tetragonal Ni5InSi (P4/mmm) by r2SCAN meta-GGA → per-atom electron population of the occupied Ni(3d) states 8.9, normalized first moment of the occupied Ni 3d projected density of states about EF -1.61 eV, per-atom electron population of the occupied In(5s) states 1.2, normalized first moment of the occupied In 5s projected density of states about EF -6.66 eV, per-atom electron population of the occupied In(5p) states 2.5, normalized first moment of the occupied In 5p projected density of states about EF -3.64 eV
triclinic Ba4Ti11O26 (P1) by r2SCAN meta-GGA → per-atom electron population of the occupied Ba(5p) states 5.9, normalized first moment of the occupied Ba 5p projected density of states about the VBM -10.18 eV, per-atom electron population of the occupied Ti(3d) states 2.0, normalized first moment of the occupied Ti 3d projected density of states about the VBM -2.89 eV, per-atom electron population of the occupied O(2p) states 4.9, normalized first moment of the occupied O 2p projected density of states about the VBM -2.07 eV
orthorhombic ScRh3Ga2 (Cmmm) by r2SCAN meta-GGA → per-atom electron population of the occupied Sc(3d) states 1.8, normalized first moment of the occupied Sc 3d projected density of states about EF -3.19 eV, per-atom electron population of the occupied Rh(4d) states 8.4, normalized first moment of the occupied Rh 4d projected density of states about EF -2.97 eV, per-atom electron population of the occupied Ga(4s) states 1.0, normalized first moment of the occupied Ga 4s projected density of states about EF -7.76 eV
BaSr2CuF8 (P-1) by r2SCAN+U → per-atom electron population of the occupied Ba(5p) states 5.9, normalized first moment of the occupied Ba 5p projected density of states about the VBM -8.63 eV, per-atom electron population of the occupied Cu(3d) states 9.1, normalized first moment of the occupied Cu 3d projected density of states about the VBM -2.31 eV, per-atom electron population of the occupied F(2p) states 5.8, normalized first moment of the occupied F 2p projected density of states about the VBM -1.56 eV
orthorhombic Rh5PtGa6 (Immm) by r2SCAN meta-GGA → per-atom electron population of the occupied Rh(4d) states 8.4, normalized first moment of the occupied Rh 4d projected density of states about EF -3.03 eV, per-atom electron population of the occupied Pt(5d) states 9.0, normalized first moment of the occupied Pt 5d projected density of states about EF -4.26 eV, per-atom electron population of the occupied Ga(4s) states 1.0, normalized first moment of the occupied Ga 4s projected density of states about EF -8.18 eV
V3O5F (P-1) by r2SCAN+U → per-atom electron population of the occupied V(3d) states 3.0, normalized first moment of the occupied V 3d projected density of states about the VBM -3.24 eV, per-atom electron population of the occupied O(2p) states 4.9, normalized first moment of the occupied O 2p projected density of states about the VBM -4.09 eV, per-atom electron population of the occupied F(2p) states 5.6, normalized first moment of the occupied F 2p projected density of states about the VBM -6.76 eV
hexagonal Tl2TiGe3O9 (P63/m) by r2SCAN meta-GGA → per-atom electron population of the occupied Tl(6s) states 1.9, normalized first moment of the occupied Tl 6s projected density of states about the VBM -2.68 eV, per-atom electron population of the occupied Tl(6p) states 0.5, normalized first moment of the occupied Tl 6p projected density of states about the VBM -2.69 eV, per-atom electron population of the occupied Ti(3d) states 1.9, normalized first moment of the occupied Ti 3d projected density of states about the VBM -3.35 eV
monoclinic BiMn2GaS6 (P21/m) by r2SCAN meta-GGA → per-atom electron population of the occupied Bi(6s) states 1.9, normalized first moment of the occupied Bi 6s projected density of states about EF -10.81 eV, per-atom electron population of the occupied Bi(6p) states 2.2, per-atom electron population of the occupied Mn(3d) states 5.2, normalized first moment of the occupied Mn 3d projected density of states about EF -3.61 eV, per-atom electron population of the occupied Ga(4s) states 1.0
hexagonal EuRh3B2 (P6/mmm) by r2SCAN meta-GGA → per-atom electron population of the occupied B(2p) states 2.3, normalized first moment of the occupied B 2p projected density of states about EF -4.50 eV
LaIr3Al5 (Pnma) by r2SCAN meta-GGA → per-atom electron population of the occupied La(5d) states 2.2, normalized first moment of the occupied La 5d projected density of states about EF -2.48 eV, per-atom electron population of the occupied La(4f) states 0.2, normalized first moment of the occupied La 4f projected density of states about EF -1.71 eV, per-atom electron population of the occupied Ir(5d) states 8.2, normalized first moment of the occupied Ir 5d projected density of states about EF -2.88 eV
tetragonal LaNi2Cu9 (I41/amd) by r2SCAN meta-GGA → per-atom electron population of the occupied La(5d) states 2.4, normalized first moment of the occupied La 5d projected density of states about EF -2.96 eV, per-atom electron population of the occupied La(4f) states 0.2, normalized first moment of the occupied La 4f projected density of states about EF -2.43 eV, per-atom electron population of the occupied Ni(3d) states 9.0, normalized first moment of the occupied Ni 3d projected density of states about EF -1.53 eV
monoclinic Y2Zr3Ga4 (P21/c) by r2SCAN meta-GGA → per-atom electron population of the occupied Ga(4p) states 2.5, normalized first moment of the occupied Ga 4p projected density of states about EF -1.75 eV
tetragonal Hf2CoNi (P4/mmm) by r2SCAN meta-GGA → per-atom electron population of the occupied Hf(5d) states 3.2, normalized first moment of the occupied Hf 5d projected density of states about EF -2.69 eV, per-atom electron population of the occupied Co(3d) states 7.8, normalized first moment of the occupied Co 3d projected density of states about EF -2.56 eV, per-atom electron population of the occupied Ni(3d) states 8.8, normalized first moment of the occupied Ni 3d projected density of states about EF -2.46 eV
monoclinic C4H8AgN3S (P21/m) by r2SCAN+rVV10 → per-atom electron population of the occupied Ag(4d) states 9.8, normalized first moment of the occupied Ag 4d projected density of states about the VBM -2.51 eV, per-atom electron population of the occupied C(2p) states 2.7, normalized first moment of the occupied C 2p projected density of states about the VBM -5.15 eV, per-atom electron population of the occupied N(2p) states 3.5, normalized first moment of the occupied N 2p projected density of states about the VBM -4.82 eV
rhombohedral Sc4MnGa3 (R-3m) by r2SCAN meta-GGA → per-atom electron population of the occupied Sc(3d) states 1.9, normalized first moment of the occupied Sc 3d projected density of states about EF -1.72 eV, per-atom electron population of the occupied Mn(3d) states 5.5, normalized first moment of the occupied Mn 3d projected density of states about EF -3.23 eV, per-atom electron population of the occupied Ga(4s) states 1.3, normalized first moment of the occupied Ga 4s projected density of states about EF -6.62 eV
monoclinic Rb6AgI5 (C2/m) by r2SCAN+rVV10 → per-atom electron population of the occupied Rb(4p) states 6.0, normalized first moment of the occupied Rb 4p projected density of states about the VBM -10.95 eV, per-atom electron population of the occupied Ag(4d) states 10, normalized first moment of the occupied Ag 4d projected density of states about the VBM -2.57 eV, per-atom electron population of the occupied I(5p) states 5.7, normalized first moment of the occupied I 5p projected density of states about the VBM -2.03 eV
hexagonal CePdZn (P-62m) by r2SCAN meta-GGA → per-atom electron population of the occupied Ce(5d) states 2.4, normalized first moment of the occupied Ce 5d projected density of states about EF -2.26 eV, per-atom electron population of the occupied Ce(4f) states 1.2, normalized first moment of the occupied Ce 4f projected density of states about EF -0.29 eV, per-atom electron population of the occupied Pd(4d) states 9.3, normalized first moment of the occupied Pd 4d projected density of states about EF -3.52 eV
monoclinic C20H14BN (P21) by r2SCAN+rVV10 → per-atom electron population of the occupied N(2p) states 3.6, normalized first moment of the occupied N 2p projected density of states about the VBM -6.51 eV
Mn3Fe(PO4)6 (R3) by r2SCAN+U → per-atom electron population of the occupied Mn(3d) states 4.7, normalized first moment of the occupied Mn 3d projected density of states about EF -4.28 eV, per-atom electron population of the occupied Fe(3d) states 5.6, normalized first moment of the occupied Fe 3d projected density of states about EF -5.86 eV, per-atom electron population of the occupied P(3p) states 1.0, normalized first moment of the occupied P 3p projected density of states about EF -5.06 eV
tetragonal MgInAlO4 (P4122) by r2SCAN meta-GGA → per-atom electron population of the occupied In(5s) states 0.5, normalized first moment of the occupied In 5s projected density of states about the VBM -4.89 eV, per-atom electron population of the occupied In(5p) states 0.7, normalized first moment of the occupied In 5p projected density of states about the VBM -3.26 eV, per-atom electron population of the occupied Al(3p) states 0.7, normalized first moment of the occupied Al 3p projected density of states about the VBM -3.12 eV
monoclinic Ba6Sb2AsI3 (C2/m) by r2SCAN+rVV10 → per-atom electron population of the occupied Ba(5p) states 6.0, normalized first moment of the occupied Ba 5p projected density of states about the VBM -13.17 eV, per-atom electron population of the occupied Sb(5s) states 1.8, normalized first moment of the occupied Sb 5s projected density of states about the VBM -7.22 eV, per-atom electron population of the occupied Sb(5p) states 5.0, normalized first moment of the occupied Sb 5p projected density of states about the VBM -0.38 eV
RbNa3WO5 (C2/m) by r2SCAN meta-GGA → per-atom electron population of the occupied Rb(4p) states 6.0, normalized first moment of the occupied Rb 4p projected density of states about the VBM -9.26 eV, per-atom electron population of the occupied W(5d) states 3.2, normalized first moment of the occupied W 5d projected density of states about the VBM -3.79 eV, per-atom electron population of the occupied O(2p) states 5.0, normalized first moment of the occupied O 2p projected density of states about the VBM -1.88 eV
Ba2CaNpS6 (P21/c) by r2SCAN+rVV10 → per-atom electron population of the occupied Ba(5p) states 6.0, normalized first moment of the occupied Ba 5p projected density of states about the VBM -11.80 eV, per-atom electron population of the occupied Np(6d) states 2.9, per-atom electron population of the occupied Np(5f) states 3.9, normalized first moment of the occupied Np 5f projected density of states about the VBM -1.02 eV, per-atom electron population of the occupied S(3p) states 4.8
tetragonal Y2FeZnC (P4/mmm) by r2SCAN meta-GGA → per-atom electron population of the occupied Y(4d) states 2.3, normalized first moment of the occupied Y 4d projected density of states about EF -2.06 eV, per-atom electron population of the occupied Fe(3d) states 6.7, normalized first moment of the occupied Fe 3d projected density of states about EF -2.25 eV, per-atom electron population of the occupied Zn(3d) states 9.9, normalized first moment of the occupied Zn 3d projected density of states about EF -7.22 eV
rhombohedral YMg3Ni7Rh (R3m) by r2SCAN meta-GGA → per-atom electron population of the occupied Y(4d) states 2.5, normalized first moment of the occupied Y 4d projected density of states about EF -2.67 eV, per-atom electron population of the occupied Ni(3d) states 8.9, normalized first moment of the occupied Ni 3d projected density of states about EF -1.87 eV, per-atom electron population of the occupied Rh(4d) states 8.5, normalized first moment of the occupied Rh 4d projected density of states about EF -2.64 eV
tetragonal La2Co3RuP4 (P-4m2) by r2SCAN meta-GGA → per-atom electron population of the occupied La(5d) states 2.4, per-atom electron population of the occupied La(4f) states 0.2, normalized first moment of the occupied La 4f projected density of states about EF -2.15 eV, per-atom electron population of the occupied Co(3d) states 8.0, normalized first moment of the occupied Co 3d projected density of states about EF -1.81 eV, per-atom electron population of the occupied Ru(4d) states 7.4
Al2TeO6 (P321) by r2SCAN meta-GGA → per-atom electron population of the occupied Al(3p) states 0.7, normalized first moment of the occupied Al 3p projected density of states about the VBM -4.13 eV, per-atom electron population of the occupied Te(5s) states 0.7, normalized first moment of the occupied Te 5s projected density of states about the VBM -9.65 eV, per-atom electron population of the occupied Te(5p) states 1.3, normalized first moment of the occupied Te 5p projected density of states about the VBM -5.61 eV
monoclinic K3Np2PuSe6 (C2/m) by r2SCAN+rVV10 → per-atom electron population of the occupied K(3p) states 6.0, normalized first moment of the occupied K 3p projected density of states about the VBM -14.30 eV, per-atom electron population of the occupied Np(6d) states 1.9, per-atom electron population of the occupied Np(5f) states 4.2, normalized first moment of the occupied Np 5f projected density of states about the VBM -0.53 eV, per-atom electron population of the occupied Pu(6d) states 2.0
hexagonal BaPd6In4 (P-6m2) by r2SCAN meta-GGA → per-atom electron population of the occupied In(5p) states 2.0, normalized first moment of the occupied In 5p projected density of states about EF -3.05 eV
triclinic C15H19NO5 (P-1) by r2SCAN+rVV10 → per-atom electron population of the occupied C(2p) states 2.8, normalized first moment of the occupied C 2p projected density of states about the VBM -4.11 eV, per-atom electron population of the occupied H(1s) states 0.7, normalized first moment of the occupied H 1s projected density of states about the VBM -4.40 eV, per-atom electron population of the occupied O(2p) states 4.5, normalized first moment of the occupied O 2p projected density of states about the VBM -3.32 eV
hexagonal LiLa3GeS7 (P63) by r2SCAN meta-GGA → per-atom electron population of the occupied S(3p) states 4.7, normalized first moment of the occupied S 3p projected density of states about the VBM -1.95 eV
orthorhombic ZnMnTiS4 (Imma) by r2SCAN meta-GGA → per-atom electron population of the occupied S(3p) states 4.9, normalized first moment of the occupied S 3p projected density of states about EF -3.59 eV